DFT results

With HSE06, we obtain for tetragonal TaNb₂Mo₃ (space group P4/mmm, no. 123) a calculated E_gap of 0.0 eV.
Calculations on a (001)-oriented surface of orthorhombic TaCo₂B₄ (space group Immm, no. 71) (thickness t = 6.2 Å) with HISS yield a calculated E_gap of 0.0 eV.
Calculations on a (110)-oriented surface of tetragonal Ta₃Nb₄Mn (space group P4/mmm, no. 123) (thickness t = 9.1 Å) with HISS yield a calculated E_gap of 0.0 eV.
With r²SCAN, we obtain for a (010)-oriented surface of monoclinic Ru₃CoNi₂ (space group Cm, no. 8) (thickness t = 5.2 Å) a calculated E_gap of 0.0 eV.
With PBEsol+DMFT, we obtain for tetragonal YRuZn₂ (space group I4/mmm, no. 139) a calculated E_gap of 0.0 eV.
Calculations on a (112̄0)-oriented surface of trigonal Li₂UN₂ (space group P3̄m1, no. 164) (thickness t = 6.9 Å) with r²SCAN yield a calculated E_gap of 0.0 eV.
With OFR2, we obtain for a (001) thin film of CaLaSi₂ (slab thickness of about 13 Å, indexed in the ordered cell, Si atoms nearest the surface replaced with Ge) a calculated E_gap of 0.0 eV.
Calculations on triclinic MoWRh₄ (space group P1̄, no. 2) with HSE06 yield a calculated E_gap of 0.0 eV.